Calculated properties

r2SCAN gives the (1 0 0) facet of palladium nickel indium antimonide PdNiInSb [Pmn21] (slab thickness = 3.6 Å) a ⟨dNN⟩ of 2.480 angstrom, a slab thickness d between the centres of the outermost atoms of 2.982 angstrom and a separation of the closest pair of atoms of 2.452 angstrom.
r2SCAN gives a substitutional carbon impurity at the nitrogen site in molybdenum nitride MoN [P63/mmc] (site fraction 1/16) a ΔE_sub of 0.4 eV.
PBEsol predicts that a neutral vacancy on the carbon sublattice in ordered Ta0.5Nb0.5C [R-3m] (28-atom supercell) has a density of electronic states g(E) within roughly 0.4 eV on either side of the Fermi level of 0.359 states/eV per atom.
PBE0@PBE gives the (110) surface of BaSrO2 [P4/mmm] (10.7 Å film) an electron affinity of 0.7 eV.
r2SCAN predicts that the (11-20) surface of Si2CGe [R3m] (6.7 Å film) (remark: doubtful: the cells may differ in a second way, such as a distortion that only some of them made, so their differences needn't come from the stated change) has a surface energy per unit area of 0.7 J/m^2.
LDA predicts that a neutral vacancy on the aluminum sublattice (next to 6 Al, 3 Cu and 2 Pt) in PtCuAl3 intermetallic [P3m1] (biaxially strained by +2% in the (0001) plane, cell of 45 atoms) (remark: doubtful) has a density of electronic states g(E) within roughly 0.4 eV on either side of the Fermi level of 0.195 states/eV per atom.
MACE-MPA-0 (machine-learned potential) gives ordered NiGe0.5Si0.5 [P21/m] a lowest q = 0 optical phonon frequency ν_opt (minus sign if imaginary) of 121.7 cm^-1.
PBEsol gives the (0 1 0) facet of zirconium titanium niobium nitride ZrTiNbN3 [Imm2] (slab thickness = 8.8 Å) a surface energy per unit area of 1.5 J/m^2.
PBE predicts that the ordered Rb0.5K0.5Cl(1 1 0) surface [P4/mmm] (slab thickness = 9.8 Å) has a surface energy per unit area of 0.1 J/m^2.
PBE+D3(BJ) gives the β-Si3N4(0001) surface (slab thickness = 5.9 Å) an ionization potential (IP) of 6.1 eV.
HSE06 predicts that ordered W0.25Mo0.75S2 [Pmm2] has a calculated widest gap in the density of states around EF of 1.350 eV and a calculated E_gap (HOMO-LUMO) of 1.350 eV.
SevenNet-0 (machine-learned potential) predicts that the ordered Sc0.4In0.4Al0.2N(0 1 0) surface [Imm2] (slab thickness = 4.6 Å) has a surface energy per unit area of 0.6 J/m^2.
PBEsol predicts that the palladium platinum germanide Pd5PtGe3 [Amm2] has a density of electronic states g(E) within roughly 0.4 eV on either side of the Fermi level of 0.243 states/eV per atom.
PBEsol predicts that a substitutional zinc impurity at the indium site in InSn intermetallic [Pm-3m] (site fraction 1/16) (remark: doubtful) has a density of electronic states g(E) within roughly 0.4 eV on either side of the Fermi level of 0.447 states/eV per atom.
HSE06 gives a slab cut parallel to the (10-10) plane of scandium aluminum nitride Sc2AlN3 (thickness ≈ 8 Å, indexed as {211} in the underlying cubic cell, Y substituted for the outermost Sc) an electron affinity of 2.4 eV.
PBE gives ordered Mg0.4Cd0.6Se0.2Te0.8 [Cm] an effective mass of electrons of 0.11 m_0.